Computed values

Task: estimate the DFT (PBEsol) result for HfTi₂NbO₈ in Cmmm, No. 65.
Answer: largest on-site spin moment 0.250 Bohr magnetons

Q: What does DFT (PBE) give for W3MoSe4Te4 in P3m1 (-2% biaxial strain in the (0001) plane)?
A: The theoretical minimum direct band gap is 0.636 eV.